Simulation summary

When the third intermediate in the aqueous cleavage of the Sc-O bond of Sc(OH)2(H2O)-OSi(OH)3 (a cluster model of a silicate of Sc) by H2O2 (keeping its O-O bond) (3 further explicit waters, etchant at 1 mol/L, a path on which the metal first binds the new group; at this point: with the bond whole and a new group other than water on the metal) is calculated with B3LYP-D4/C-PCM, the Sc-O distance (bond to the leaving group) is 2.305 Å.
We ran B3LYP-D4/C-PCM on TS1 of Sc-O bond cleavage in the Sc<sub>2</sub>O<sub>3</sub> cluster model ScF<sub>2</sub>(H<sub>2</sub>O)-OSc(OH)<sub>2</sub>(H<sub>2</sub>O) by H<sub>2</sub>O<sub>2</sub> in water, with the O-O bond of H<sub>2</sub>O<sub>2</sub> retained (3 further explicit waters, etchant at 1 mol/L, a path on which the metal first binds the new group; at this point: Sc-O forms) and found that its Sc-O distance (bond to the leaving group) is 2.098 Å, its magnitude of the imaginary frequency is 102 cm-1, its Sc-O distance (forming bond) is 2.844 Å and its angle between the forming bond and the bond to the leaving group is 73 degrees.